DFT results

tetragonal Ag$_3$BiSe$_4$ [I$\bar{4}$2m]; PET-OMAD-S (machine-learned potential); Hill-averaged shear modulus G$_H$: 9.71 GPa; E$_{VRH}$: 27.43 GPa; second-order elastic constant C$_{11}$: 59.89 GPa; second-order elastic constant C$_{12}$: 48.42 GPa; second-order elastic constant C$_{13}$: 48.43 GPa; second-order elastic constant C$_{33}$: 59.43 GPa
ZnInGaSeS2Te [P1]; PET-OMAD-S+D3(BJ) (machine-learned potential); Hill-averaged shear modulus G$_H$: 22.94 GPa; E$_{VRH}$: 58.39 GPa; Γ-point frequency of the computational cell's topmost phonon branch: 329.1 cm⁻¹; energy of mixing ΔE$_{mix}$ (reference states: ZnInGaSe$_3$Te and ZnInGaS$_3$Te, both in space group P1): 0.897 meV/atom; Poisson's ratio ν$_H$ in the Hill approximation: 0.273; polycrystalline longitudinal sound velocity: 3.785 km s⁻¹
BaTaN2 [R-3m]; PET-OMat-S (machine-learned potential); Hill-averaged shear modulus G$_H$: 102.8 GPa; E$_{VRH}$: 254.1 GPa; second-order elastic constant C$_{11}$: 312.3 GPa; second-order elastic constant C$_{12}$: 92.31 GPa; second-order elastic constant C$_{13}$: 87.31 GPa; second-order elastic constant C$_{33}$: 288.4 GPa
tetragonal Al$_3$P$_2$N [I$\bar{4}$m2]; PET-OMat-S (machine-learned potential); Hill-averaged shear modulus G$_H$: 60.08 GPa; E$_{VRH}$: 151.5 GPa; second-order elastic constant C$_{11}$: 205.6 GPa; second-order elastic constant C$_{12}$: 47.10 GPa; second-order elastic constant C$_{13}$: 76.81 GPa; second-order elastic constant C$_{33}$: 141.8 GPa
ScPdAs [F-43m]; PET-OMat-S (machine-learned potential); Hill-averaged shear modulus G$_H$: 39.89 GPa; E$_{VRH}$: 105.4 GPa; second-order elastic constant C$_{11}$: 127.6 GPa; second-order elastic constant C$_{12}$: 82.96 GPa; second-order elastic constant C$_{44}$: 58.82 GPa; Poisson's ratio ν$_H$ in the Hill approximation: 0.321
orthorhombic TiLiB [Cmcm]; PET-OMAD-S (machine-learned potential); Hill-averaged shear modulus G$_H$: 48.08 GPa; E$_{VRH}$: 114.2 GPa; Poisson's ratio ν$_H$ in the Hill approximation: 0.188; polycrystalline longitudinal sound velocity: 6.593 km s⁻¹; S-wave velocity of the polycrystalline material: 4.086 km s⁻¹; Debye temperature from elastic constants: 576.2 K
tetragonal cesium metaniobate [P4mm]; GGA-PBEsol; Hill-averaged shear modulus G$_H$: 31.15 GPa; E$_{VRH}$: 81.22 GPa; second-order elastic constant C$_{11}$: 148.4 GPa; second-order elastic constant C$_{12}$: 95.49 GPa; second-order elastic constant C$_{13}$: 45.70 GPa
rhombohedral LuTlTe$_2$ [R$\bar{3}$m]; GGA-PBEsol; Hill-averaged shear modulus G$_H$: 22.73 GPa; E$_{VRH}$: 56.61 GPa; second-order elastic constant C$_{11}$: 65.09 GPa; second-order elastic constant C$_{12}$: 17.28 GPa; second-order elastic constant C$_{13}$: 26.58 GPa
ZnSiSbAs [I212121]; PET-MAD-S 1.6 (machine-learned potential); Hill-averaged shear modulus G$_H$: 36.69 GPa; E$_{VRH}$: 91.34 GPa; Γ-point frequency of the computational cell's topmost phonon branch: 359.5 cm⁻¹; energy of mixing ΔE$_{mix}$ (reference states: ZnSiAs$_2$ and ZnSiSb$_2$, both in space group I$\bar{4}$2d): 36.52 meV/atom; Poisson's ratio ν$_H$ in the Hill approximation: 0.245; polycrystalline longitudinal sound velocity: 4.694 km s⁻¹
orthorhombic Be$_2$Hg$_2$STe$_3$ [Pmm2]; PET-MAD-S 1.6 (machine-learned potential); Hill-averaged shear modulus G$_H$: 18.72 GPa; E$_{VRH}$: 50.07 GPa; Poisson's ratio ν$_H$ in the Hill approximation: 0.337; polycrystalline longitudinal sound velocity: 3.401 km s⁻¹; S-wave velocity of the polycrystalline material: 1.685 km s⁻¹; Debye temperature from elastic constants: 189.5 K
orthorhombic bismuth orthoarsenate [Pbcn]; GGA-PBEsol; Hill-averaged shear modulus G$_H$: 46.72 GPa; E$_{VRH}$: 124.5 GPa; Poisson's ratio ν$_H$ in the Hill approximation: 0.332; polycrystalline longitudinal sound velocity: 5.028 km s⁻¹; S-wave velocity of the polycrystalline material: 2.519 km s⁻¹
triclinic BaSrB$_2$S$_5$ [P1]; SevenNet-0 (machine-learned potential); Hill-averaged shear modulus G$_H$: 7.08 GPa; E$_{VRH}$: 19.04 GPa; Γ-point frequency of the computational cell's topmost phonon branch: 827.2 cm⁻¹; Poisson's ratio ν$_H$ in the Hill approximation: 0.344; polycrystalline longitudinal sound velocity: 3.315 km s⁻¹; S-wave velocity of the polycrystalline material: 1.617 km s⁻¹
Cs2Rb3H5 [C2/m]; GGA-PBEsol; Hill-averaged shear modulus G$_H$: 6.85 GPa; E$_{VRH}$: 16.88 GPa; Poisson's ratio ν$_H$ in the Hill approximation: 0.233; polycrystalline longitudinal sound velocity: 2.517 km s⁻¹; S-wave velocity of the polycrystalline material: 1.485 km s⁻¹
tetragonal AgInSiSe$_4$ [I$\bar{4}$]; PET-MAD-S 1.6 (machine-learned potential); Hill-averaged shear modulus G$_H$: 16.96 GPa; E$_{VRH}$: 43.44 GPa; second-order elastic constant C$_{11}$: 47.03 GPa; second-order elastic constant C$_{12}$: 24.29 GPa; second-order elastic constant C$_{13}$: 26.91 GPa; second-order elastic constant C$_{33}$: 46.86 GPa
tetragonal Ba$_4$MgCd [P4/mmm]; SevenNet-0 (machine-learned potential); Hill-averaged shear modulus G$_H$: 5.71 GPa; E$_{VRH}$: 14.95 GPa; second-order elastic constant C$_{11}$: 22.78 GPa; second-order elastic constant C$_{12}$: 7.09 GPa; second-order elastic constant C$_{13}$: 9.25 GPa; second-order elastic constant C$_{33}$: 21.25 GPa
cubic CaMgAl$_2$ [Fm$\bar{3}$m]; GGA-PBEsol; Hill-averaged shear modulus G$_H$: 20.50 GPa; E$_{VRH}$: 53.30 GPa; second-order elastic constant C$_{11}$: 56.69 GPa; second-order elastic constant C$_{12}$: 38.36 GPa; second-order elastic constant C$_{44}$: 34.82 GPa; Poisson's ratio ν$_H$ in the Hill approximation: 0.300
hexagonal Sc$_4$InGaC$_2$ [P$\bar{6}$m2]; SevenNet-l3i5 (machine-learned potential); Hill-averaged shear modulus G$_H$: 46.16 GPa; E$_{VRH}$: 117.2 GPa; second-order elastic constant C$_{11}$: 152.2 GPa; second-order elastic constant C$_{12}$: 54.19 GPa; second-order elastic constant C$_{13}$: 58.41 GPa; second-order elastic constant C$_{33}$: 120.9 GPa
monoclinic FrBr$_2$ [C2/m]; PET-MAD-S 1.6 (machine-learned potential); Hill-averaged shear modulus G$_H$: 6.43 GPa; E$_{VRH}$: 16.85 GPa; Poisson's ratio ν$_H$ in the Hill approximation: 0.309; polycrystalline longitudinal sound velocity: 2.189 km s⁻¹; S-wave velocity of the polycrystalline material: 1.150 km s⁻¹; Debye temperature from elastic constants: 108.8 K
orthorhombic In$_2$GaSb$_3$ [Cmc2$_1$]; GGA-PBEsol; Hill-averaged shear modulus G$_H$: 22.58 GPa; E$_{VRH}$: 58.02 GPa; Poisson's ratio ν$_H$ in the Hill approximation: 0.285; Vickers hardness H$_V$ from an empirical formula: 3.409 GPa; polycrystalline longitudinal sound velocity: 3.642 km s⁻¹; S-wave velocity of the polycrystalline material: 1.998 km s⁻¹
trigonal HfFe$_2$Pd$_9$ [P$\bar{3}$m1]; MACE-MPA-0 (machine-learned potential) (remark: not the ground state); Hill-averaged shear modulus G$_H$: 75.58 GPa; E$_{VRH}$: 197.6 GPa; Γ-point frequency of the computational cell's topmost phonon branch: 218.2 cm⁻¹; energy of mixing ΔE$_{mix}$ (reference states: FePd$_3$ and HfPd$_3$, both in space group Pm$\bar{3}$m): 8.278 meV/atom; Poisson's ratio ν$_H$ in the Hill approximation: 0.307; polycrystalline longitudinal sound velocity: 4.917 km s⁻¹
monoclinic Hf$_2$ZrPtS$_8$ [C2/m]; GGA-PBEsol; Hill-averaged shear modulus G$_H$: 25.88 GPa; E$_{VRH}$: 64.63 GPa; Poisson's ratio ν$_H$ in the Hill approximation: 0.249; polycrystalline longitudinal sound velocity: 3.631 km s⁻¹; S-wave velocity of the polycrystalline material: 2.100 km s⁻¹
orthorhombic Li$_3$Cl$_2$At [Imm2]; GGA-PBEsol; Hill-averaged shear modulus G$_H$: 6.19 GPa; E$_{VRH}$: 16.85 GPa; Poisson's ratio ν$_H$ in the Hill approximation: 0.360; polycrystalline longitudinal sound velocity: 2.872 km s⁻¹; S-wave velocity of the polycrystalline material: 1.342 km s⁻¹
monoclinic MgCdHg$_2$Se$_4$ [Pm]; PET-MAD-S 1.6 (machine-learned potential); Hill-averaged shear modulus G$_H$: 13.69 GPa; E$_{VRH}$: 37.42 GPa; Poisson's ratio ν$_H$ in the Hill approximation: 0.366; polycrystalline longitudinal sound velocity: 3.241 km s⁻¹; S-wave velocity of the polycrystalline material: 1.488 km s⁻¹; Debye temperature from elastic constants: 163.1 K
NaGeO6I [P312]; GGA-PBEsol; Hill-averaged shear modulus G$_H$: 35.45 GPa; E$_{VRH}$: 89.87 GPa; second-order elastic constant C$_{11}$: 223.4 GPa; second-order elastic constant C$_{12}$: 97.94 GPa; second-order elastic constant C$_{13}$: 17.63 GPa